DFT results

crystal	system	theory	remark	Eth (thermochemical, 0 K) [eV]
gas-phase dissociative electron attachment e⁻ + triaz → (CH3)2CHNNN⁻ + iPr	parent molecule: the neutral radical of the 1,3-diisopropyltriazenido ligand	r²SCAN-D4//ωB97X-D3(BJ)	not checked against measurements	0.46
gas-phase dissociative electron attachment e⁻ + InH2(tBu) → InH2 + tBu⁻	-	PBE0-D3(BJ)//ωB97X-D3(BJ)	not checked against measurements	2.28
gas-phase dissociative ionization e⁻ + InMe(OEt) → InMe + OEt⁺ (rearranged) + 2 e⁻	-	B2GP-PLYP-D3(BJ)//ωB97X-D3(BJ)	not checked against measurements	8.13
gas-phase dissociative ionization e⁻ + BH(OtBu) → B(OtBu)⁺ (as loosely held pieces) + H + 2 e⁻	-	ωB97M-V//ωB97X-D3(BJ)	not checked against measurements	10.43
dissociative attachment (e + Sc(OH) → OH⁻ + Sc, gas phase)	-	r²SCAN-D4//ωB97X-D3(BJ)	not checked against measurements	3.51
CHF2⁻ formation from gaseous CF3CH2OCF2CHF2 by electron-induced ion-pair dissociation, leaving CF3CH2OCF2⁺	parent molecule: 1,1,2,2-tetrafluoroethyl 2,2,2-trifluoroethyl ether	ωB97M-V//ωB97X-D3(BJ)	not checked against measurements	10.81
NH3⁺ + AlH3 + 2e⁻ fragmentation channel of gas-phase AlH3(NH3) under electron impact	-	PBE0-D3(BJ)//ωB97X-D3(BJ)	not checked against measurements	11.18
gas-phase dissociative ionization e⁻ + GaMe2(CH2Ph) → GaMe2⁺ + CH2Ph + 2 e⁻	-	ωB97M-V//ωB97X-D3(BJ)	not checked against measurements	8.62
ionizing electron–Co(SiH3)(CO)3 collision in the gas phase that yields the Co(CO)3 cation, a neutral SiH3 fragment and 2 free electrons	-	B2GP-PLYP-D3(BJ)//ωB97X-D3(BJ)	not checked against measurements; the double hybrid and the other functionals disagree	11.13
gas-phase dissociative electron attachment e⁻ + SiMe3F → SiMe2F⁻ + CH3	-	PBE0-D3(BJ)//ωB97X-D3(BJ)	not checked against measurements	2.89
gas-phase dipolar dissociation e⁻ + YI → Y⁺ + I⁻ + e⁻	-	r²SCAN-D4//ωB97X-D3(BJ)	not checked against measurements; a ground state's spin is unsure	6.57
gas-phase electron-impact dissociative ionization SnCl3(NH2) + e⁻ → Cl⁺ + SnCl2(NH2) + 2e⁻	-	B2GP-PLYP-D3(BJ)//ωB97X-D3(BJ)	not checked against measurements	16.42
the gas-phase dissociative electron attachment e⁻ + [AlMe2(OiPr)]2 → AlMe2(OiPr)⁻ + AlMe2(OiPr)	-	B2GP-PLYP-D3(BJ)//ωB97X-D3(BJ)	not checked against measurements	2.76
the gas-phase dissociative electron attachment e⁻ + InS → In + S⁻	-	r²SCAN-D4//ωB97X-D3(BJ)	not checked against measurements	1.09
gas-phase dissociative electron attachment e⁻ + NbO(OMe)3 → NbO(OMe)2⁻ + OCH3	-	B2GP-PLYP-D3(BJ)//ωB97X-D3(BJ)	not checked against measurements	3.87
electron-attachment-induced fragmentation of vapor-phase TiBr2 into TiBr⁻ and neutral Br	-	CCSD(T)//ωB97X-D3(BJ)	not checked against measurements	3.14